DFT results

## La6Si2BiTe3 (space group C2/m)
r²SCAN+rVV10 results
volume: 33.4 Å³/atom

## Zr2CuZn2 (space group C2/m, No. 12)
r²SCAN results
volume: 17.3 Å³/atom

## Y6Pt5Cu (space group Immm, No. 71)
r²SCAN results
volume: 21.1 Å³/atom

## Nb2TeO8 (space group C2/m)
r²SCAN results
volume: 14.2 Å³/atom

## Bi2MgO4 (space group P42/mbc)
r²SCAN results
volume: 16.1 Å³/atom

## Ca2MgSn5 (space group Pbam, No. 55)
r²SCAN results
volume: 26.0 Å³/atom

## SrInPuBr6 (space group P-31c, No. 163)
r²SCAN+U results
volume: 39.5 Å³/atom

## Ca2Rh5AlP2 (space group P4/mbm, No. 127)
r²SCAN results
volume: 15.7 Å³/atom